{"formula": "CoSeBr", "sg": "Pmmn, orthorhombic", "xc": "r2SCAN+rVV10", "remark": "the magnetic order is undecided", "magnetic moment per atom [μ_B/atom]": 0.01}
{"formula": "CsPbBr3 (cesium lead bromide)", "sg": "P63/mmc, hexagonal", "xc": "r2SCAN+rVV10", "magnetic moment per atom [μ_B/atom]": 0.00}
{"formula": "YIrGe", "sg": "P63/mmc, hexagonal", "xc": "PBE", "magnetic moment per atom [μ_B/atom]": 0.00}
{"formula": "Li2MgTa2O7", "sg": "Cm", "xc": "r2SCAN", "magnetic moment per atom [μ_B/atom]": 0.00}
{"formula": "NaLiSi2O5", "sg": "C2221", "xc": "r2SCAN", "magnetic moment per atom [μ_B/atom]": 0.00}
{"formula": "CsAu3SbP", "sg": "R3m", "xc": "HSE06", "magnetic moment per atom [μ_B/atom]": 0.00}
{"formula": "CsPdF3", "sg": "Pm-3m, cubic", "xc": "r2SCAN", "magnetic moment per atom [μ_B/atom]": 0.00}
{"formula": "Li8Al", "sg": "I4/mmm, tetragonal", "xc": "PBE", "magnetic moment per atom [μ_B/atom]": 0.00}
{"formula": "TaO(AsO4)", "sg": "C2, monoclinic", "xc": "r2SCAN", "magnetic moment per atom [μ_B/atom]": 0.00}
{"formula": "La2Ac3Sb3As", "sg": "P63/mcm", "xc": "r2SCAN", "magnetic moment per atom [μ_B/atom]": 0.30}
{"formula": "Cr3IrN", "sg": "P-4m2, tetragonal", "xc": "PBEsol", "magnetic moment per atom [μ_B/atom]": 0.07}
{"formula": "Lu2O2Se", "sg": "P-3m1", "xc": "PBE", "magnetic moment per atom [μ_B/atom]": 0.00}
{"formula": "RbMoBr3", "sg": "C2/c, monoclinic", "xc": "r2SCAN+U+rVV10", "magnetic moment per atom [μ_B/atom]": 0.00}
{"formula": "NaZnGe", "sg": "P63/mmc, hexagonal", "xc": "PBE", "magnetic moment per atom [μ_B/atom]": 0.00}
{"formula": "Ge2SiO6", "sg": "Cmc21, orthorhombic", "xc": "r2SCAN+rVV10", "magnetic moment per atom [μ_B/atom]": 0.00}
{"formula": "WSi2N4", "sg": "P63/mmc", "xc": "r2SCAN", "magnetic moment per atom [μ_B/atom]": 0.00}
{"formula": "NaFe2CrS4", "sg": "P3m1, trigonal", "xc": "r2SCAN", "magnetic moment per atom [μ_B/atom]": 0.00}
{"formula": "ScNi4B2", "sg": "C2/c, monoclinic", "xc": "r2SCAN", "magnetic moment per atom [μ_B/atom]": 0.00}
{"formula": "RbNi4O8", "sg": "C2/m, monoclinic", "xc": "r2SCAN+rVV10", "remark": "the magnetic order is undecided", "magnetic moment per atom [μ_B/atom]": 0.07}
{"formula": "KMnSi2O6", "sg": "C2/c", "xc": "r2SCAN+U", "magnetic moment per atom [μ_B/atom]": 0.40}
{"formula": "GdGaWO6", "sg": "P-1, triclinic", "xc": "r2SCAN", "magnetic moment per atom [μ_B/atom]": 0.00}
{"formula": "RbCaHfF7", "sg": "Cmcm", "xc": "r2SCAN", "magnetic moment per atom [μ_B/atom]": 0.00}
{"formula": "KOCN", "sg": "Ima2", "xc": "PBE", "magnetic moment per atom [μ_B/atom]": 0.00}
{"formula": "C3PN3", "sg": "R3c, rhombohedral", "xc": "r2SCAN+D4", "magnetic moment per atom [μ_B/atom]": 0.00}